Computed values

isolated neutral He–Pb atom pair, lowest electronic state found, relative to the separate atoms by scalar-relativistic LDA (remark: not checked against measurements; lacks spin-orbit coupling, which matters here) -> interaction potential at an internuclear distance of 2 Å 0.199 eV, interaction potential at an internuclear distance of 2.2 Å -0.008 eV, interaction potential at an internuclear distance of 2.4 Å -0.075 eV, interaction potential at an internuclear distance of 2.6 Å -0.084 eV
indium zinc oxide (amorphous, 2 In per 1 Zn), O atom (bonded to 1 In and 3 Zn; 3.85 Å from the defect) at interstitial H (charge +1; as a hydroxyl; nearest metals Zn at 2.3 Å, In at 2.6 Å, In at 2.6 Å, Zn at 2.6 Å and In at 2.9 Å) by DFT (r2SCAN) (remark: such values missed their lab check; a learned potential made the glass) -> ¹⁷O quadrupolar coupling constant C_Q -2.77 MHz, EFG asymmetry parameter η 0.17
gaseous SiCl(NMe2)⁻, doublet, anion of: chloro(dimethylamido)silicon by ωB97X-D3(BJ) -> vibrational zero-point energy 2.258 eV
twin boundary on the (10$\bar{1}$2) plane of WC-type MoP by PBEsol + Landauer transport (remark: the same calculation in r2SCAN missed its lab check on pure metals' clean boundaries) -> ASR (area-specific resistance) 1.09 fΩ m², electron reflection coefficient R (mean) 44.4 %, areal Landauer conductance 0.4095 ×10¹⁵ S/m²
the Σ19 (116)[1-10] symmetric tilt grain boundary in CsCl-type NiAl by DFT (PBEsol) (remark: not checked against measurements) -> interfacial work of separation 3.97 J/m2
the reaction cyclo[CH(SiCl)CHCHCHCH]* → cyclo[CH(Si)CHCHCHCH]* + Cl* on Si-terminated hexagonal MoSi2(10-11) by harmonic transition-state theory on RPBE//rev-vdW-DF2 -> log10 k$_{f}$(200 °C) in s⁻¹ 9.1, log10 k$_{f}$(300 °C) in s⁻¹ 9.7, log10 k$_{f}$(400 °C) in s⁻¹ 10.1, log₁₀(k_−1/s⁻¹), reverse step, per site with θ = 1 for each reacting adsorbate, T = 300 °C 7.0
clean tungsten (110) surface, reaction HfCp(NMe2)3 → C11H22HfN3* + H* (by C-H scission; HfCp(NMe2)3 = (cyclopentadienyl)tris(dimethylamido)hafnium) at a full inhibitor layer of trimethylamine (bound by NMe3 → C3H8N* + ½ H2; 3.4 per nm²), less one molecule per cell,, 1.48 nm² cell by r²SCAN+rVV10 -> interatomic distance between the reacting carbon and hydrogen atoms at the transition state 1.49 Å, interatomic distance between the reacting hydrogen and tungsten atoms at the transition state 1.89 Å, interatomic distance between the reacting carbon and tungsten atoms at the transition state 2.35 Å
cleavage of fluorine from surface-bound SiFI, with SiI and F both staying adsorbed, on NiSi$_{2}$(111) terminated by silicon by harmonic transition-state theory on rev-vdW-DF2 (remark: this method missed its lab check on barriers; only an estimate, as no saddle converged) -> log10 k$_{f}$(200 °C) in s⁻¹ 5.9, log10 k$_{f}$(300 °C) in s⁻¹ 7.1, log10 k$_{f}$(400 °C) in s⁻¹ 7.9, log₁₀(k_−1/s⁻¹), reverse step, per site with θ = 1 for each reacting adsorbate, T = 300 °C 3.8
gaseous SnH(NH2), name: amidohydridotin by ωB97X-D3(BJ) -> net Hirshfeld charge on the Sn atom 0.30 e, net Hirshfeld charge on the single-atom hydrogen ligand of the central tin -0.14 e, stockholder (Hirshfeld) charge on the amido ligand -0.16 e
amorphous In2O3, O atom (bonded to 4 In at 2.15 to 2.17 Å), defect-free, quenched sample 4 by DFT (r2SCAN) (remark: such values missed their lab check; a learned potential made the glass) -> ¹⁷O quadrupolar coupling constant C_Q -1.98 MHz, EFG asymmetry parameter η 0.69
substitutional Mg at a lattice site 2.3 Å below the stepped Mo(321) surface by RPBE on rescaled rev-vdW-DF2 geometries (remark: the same calculation in rev-vdW-DF2 missed its lab check on pure metals) -> substitution energy E$_{sub}$ (Mg on the Mo site, elemental solid reference states) 0.90 eV, solute segregation energy (zero at the corresponding site 4.0 Å deep, negative where this site is more stable) 0.10 eV
substitutional Si at the Al site 4.9 Å below the Al/Sc-terminated Al$_{3}$Sc(111) surface by BEEF-vdW on rescaled rev-vdW-DF2 geometries (remark: the same calculation in rev-vdW-DF2 missed its lab check on pure metals) -> substitution energy E$_{sub}$ (Si on the Al site, elemental solid reference states) 0.16 eV